## elementary step CH3* + * → CH2* + H* on Rh(100)
harmonic transition-state theory on RPBE//rev-vdW-DF2 results
base-10 logarithm of the forward reaction rate constant in s⁻¹ at 200 °C: 9.7
base-10 logarithm of the forward reaction rate constant in s⁻¹ at 300 °C: 10.3
base-10 logarithm of the forward reaction rate constant in s⁻¹ at 400 °C: 10.7
lg(k_rev/s⁻¹) at 300 °C, site-normalised, unit coverages: 8.6